Calculated properties

At the DFT (r2SCAN) level, a Zn atom (bonded to 4 O; to 5 O without the defect; 3.76 Å from the defect) at interstitial H (charge -1; as H on metal; nearest metals Zn at 1.6 Å, Zn at 1.7 Å, Zn at 2.0 Å, Zn at 2.6 Å and Zn at 3.4 Å) in amorphous In-Zn oxide (In:Zn = 1:3) (remark: not checked against measurements; a learned potential made the glass; usually not the lowest form at this charge; without the cell's charged background, about 0.2 eV higher per unit of positive charge; with the core hole its sign may differ) shows a Zn 1s BE shift (initial state only) vs. mean Zn BE of the defect-free film of -0.15 eV and a Zn 1s binding energy shift without final-state effects, relative to the same atom in the absence of the defect of 0.29 eV.

According to DFT (r2SCAN), a Zn atom (bonded to 4 O; to 5 O without the defect; 2.95 Å from the defect) at interstitial H (charge -1; as H on metal; nearest metals Zn at 1.7 Å, In at 1.9 Å, In at 2.8 Å, Zn at 2.8 Å and Zn at 2.9 Å) in amorphous In-Zn-O with In:Zn = 1:5 (remark: not checked against measurements; a learned potential made the glass; usually not the lowest form at this charge; without the cell's charged background, about 0.2 eV higher per unit of positive charge; with the core hole its sign may differ) has a Zn 1s BE shift (initial state only) vs. mean Zn BE of the defect-free film of -0.54 eV and a Zn 1s binding energy shift without final-state effects, relative to the same atom in the absence of the defect of -0.06 eV.

According to DFT (r2SCAN), a Zn atom (bonded to 4 O; 3.57 Å from the defect) at an O vacancy with one H 2.5 Å away (charge -1; as H on metal; the missing O was bonded to 1 Ga and 2 Zn; the metals nearest to the vacant site are Zn at 1.3 Å, Ga at 1.7 Å, Ga at 2.8 Å, Zn at 2.9 Å and Zn at 3.4 Å) in amorphous In-Ga-Zn oxide (In:Ga:Zn = 1:3:6) (remark: not checked against measurements; a learned potential made the glass; metals trap two of the electrons, and in HSE06 such forms are almost never as stable as charge +1; without the cell's charged background, about 0.2 eV higher per unit of positive charge; with the core hole its sign may differ) has a Zn 1s BE shift (initial state only) vs. mean Zn BE of the defect-free film of 0.40 eV and a Zn 1s binding energy shift without final-state effects, relative to the same atom in the absence of the defect of 0.05 eV.

According to DFT (r2SCAN), a Zn atom (neighbours O at 1.86, 2.00, 2.09 and 2.29 Å; nearest metal Ga at 2.85 Å; 3.85 Å from the defect) at an O vacancy (charge +2; the missing O was bonded to 2 Ga and 2 Zn; nearest metals Ga at 2.1 Å, Ga at 2.3 Å, Zn at 2.4 Å, Zn at 2.7 Å and Ga at 3.6 Å) in amorphous Ga-Zn-O with Ga:Zn = 2:1 (remark: not checked against measurements; a learned potential made the glass; without the cell's charged background, about 0.2 eV higher per unit of positive charge; with the core hole its sign may differ) has a Zn 1s BE shift (initial state only) vs. mean Zn BE of the defect-free film of 0.40 eV and a Zn 1s binding energy shift without final-state effects, relative to the same atom in the absence of the defect of 0.94 eV.

At the DFT (r2SCAN) level, a Zn atom (bonded to 4 O; 2.52 Å from the defect) at interstitial H (charge -1; as a hydroxyl; nearest metals Zn at 2.3 Å, Zn at 2.5 Å, Zn at 2.8 Å, Zn at 3.0 Å and Zn at 3.4 Å) in amorphous Ga-Zn-O with Ga:Zn = 1:5 (remark: not checked against measurements; a learned potential made the glass; metals trap two of the electrons, and in HSE06 such forms are almost never as stable as charge +1; includes a lasting rearrangement of the glass; without the cell's charged background, about 0.2 eV higher per unit of positive charge; with the core hole its sign may differ) shows a Zn 1s BE shift (initial state only) vs. mean Zn BE of the defect-free film of 0.21 eV and a Zn 1s binding energy shift without final-state effects, relative to the same atom in the absence of the defect of 0.27 eV.

At the DFT (r2SCAN) level, a Zn atom (neighbours O at 1.95, 2.01 and 2.02 Å; H at 1.68 Å; nearest metal Zn at 2.67 Å; 1.68 Å from the defect) at interstitial H (charge -1; as H on metal; nearest metals Zn at 1.7 Å, Zn at 1.9 Å, Zn at 2.5 Å, Zn at 2.8 Å and Zn at 3.1 Å) in In-Ga-Zn oxide (amorphous, 2:1:3 metal atomic ratio) (remark: not checked against measurements; a learned potential made the glass; usually not the lowest form at this charge; includes a lasting rearrangement of the glass; without the cell's charged background, about 0.2 eV higher per unit of positive charge; with the core hole its sign may differ) shows a Zn 1s BE shift (initial state only) vs. mean Zn BE of the defect-free film of 0.47 eV and a Zn 1s binding energy shift without final-state effects, relative to the same atom in the absence of the defect of 0.30 eV.

According to DFT (r2SCAN), a Zn atom (bonded to 4 O; to 3 O without the defect; 3.50 Å from the defect) at an O vacancy with one H 2.2 Å away (charge -1; as H on metal; the missing O was bonded to 3 Ga; the metals nearest to the vacant site are Ga at 1.6 Å, Ga at 1.6 Å, Ga at 2.5 Å, Ga at 3.2 Å and Ga at 3.3 Å) in amorphous In-Ga-Zn oxide (In:Ga:Zn = 1:3:2) (remark: not checked against measurements; a learned potential made the glass; metals trap two of the electrons, and in HSE06 such forms are almost never as stable as charge +1; without the cell's charged background, about 0.2 eV higher per unit of positive charge; with the core hole its sign may differ) has a Zn 1s BE shift (initial state only) vs. mean Zn BE of the defect-free film of -0.21 eV and a Zn 1s binding energy shift without final-state effects, relative to the same atom in the absence of the defect of -0.98 eV.

At the DFT (r2SCAN) level, a Zn atom (bonded to 4 O; 2.61 Å from the defect) at an O vacancy (charge +2; the missing O was bonded to 1 Ga and 2 Zn; nearest metals Ga at 1.9 Å, Zn at 2.6 Å, Zn at 3.0 Å, Ga at 3.0 Å and Zn at 3.6 Å) in amorphous Ga-Zn oxide (Ga:Zn = 1:2) (remark: not checked against measurements; a learned potential made the glass; without the cell's charged background, about 0.2 eV higher per unit of positive charge; with the core hole its sign may differ) shows a Zn 1s BE shift (initial state only) vs. mean Zn BE of the defect-free film of -0.41 eV and a Zn 1s binding energy shift without final-state effects, relative to the same atom in the absence of the defect of -0.04 eV.